Computed values

[r2SCAN+D3(BJ)] BiSbSeTe2, ultrathin sheet, biaxial in-plane strain ε = +1.5% (remark: doubtful): ionization potential = 5.27 eV
[HSE06] SbScSe2Te, sheet (remark: doubtful): ionization potential = 4.96 eV
[WC] GeBi2Te4, sheet: ionization potential = 5.13 eV
[PBE] SnPt3S2Se6, ultrathin sheet, +1.6% uniaxial strain along the shortest lattice vector: ionization potential = 5.56 eV